Calculations on an In atom (bonded to 6 O; 2.69 Å from the defect) at interstitial H (charge +1; as a hydroxyl; nearest metals Ga at 2.3 Å, Ga at 2.6 Å, In at 2.7 Å, Zn at 3.2 Å and In at 3.2 Å) in amorphous In-Ga-Zn oxide (In:Ga:Zn = 4:1:1) with r²SCAN (remark: such values missed their lab check, which had only other elements; a learned potential made the glass) yield an indium-115 quadrupolar coupling C_Q of 123 MHz and an electric-field-gradient (EFG) asymmetry η of 0.36.